Computed values

Within SevenNet-0 (machine-learned potential), SrInAgSSe2 (Cmcm) is found to have a bulk modulus of 42 GPa.
Within r²SCAN+D3(BJ), Hf2Ta2Se7Te (Pm, #6) is found to have a volume of 24.2 Å³ per atom.
CoNiCu (P4/nmm, #129) was studied in MACE-MPA-0 (machine-learned potential), where its bulk modulus equals 188 GPa.
C4Cl6 (C2/m) was studied in r²SCAN+D3(BJ), where its electron effective mass equals 1.73 electron masses.
Within DFT (PBEsol), NaAlSiSe4 (I-4) (remark: without LO-TO splitting) is found to have a highest zone-center phonon of 429 cm⁻¹.
T′-phase La2CuO4 (shear strain of +3.6% between the [001] and [110] directions) was studied in r2SCAN meta-GGA, where its mean distance to the nearest neighbour equals 2.205 Å, its shortest distance from O to its first shell of neighbours equals 1.996 Å and its longest distance from O to its first shell of neighbours equals 2.379 Å.
Within MACE-MPA-0 (machine-learned potential), Sc4ZrS (C2/c, #15) is found to have a volume of 23.1 Å³ per atom.
Within r²SCAN+D3(BJ), NbW3Se7Te (P3m1) (-1.5% uniaxial strain along [1-100]) is found to have a density of states within about 0.4 eV of the Fermi level of 0.261 states/eV per atom, an energy relative to the unstrained cell of 2.140 meV/atom and a uniaxial stress, positive in tension of -2.010 GPa.
Within DFT (PBEsol), Ga3Al2AsNP3 (C2221, #20) ((001) in-plane biaxial strain of +1.5%) is found to have a volume of 18.6 Å³ per atom.
Mg4Ce2PtCu (Amm2) (+2.25% shear strain between [100] and [010]) was studied in DFT (PBEsol), where its mean distance to the nearest neighbour equals 2.786 Å, its shortest distance from Ce to its first shell of neighbours equals 2.895 Å and its longest distance from Ce to its first shell of neighbours equals 3.432 Å.
WSnSSe3 (Cm, #8) was studied in rev-vdW-DF2, where its volume equals 24.0 Å³ per atom.
TiMo3W2PtIr (Pm, #6) was studied in PET-OMat-S (machine-learned potential), where its formation energy equals -0.19 eV per atom.